Simulation summary

- ordered Hf0.75Zr0.25S2 (C2/m), +3% uniaxial strain along [001], other dimensions held: rev-vdW-DF2 (remark: doubtful) CBM effective mass 0.59 m_0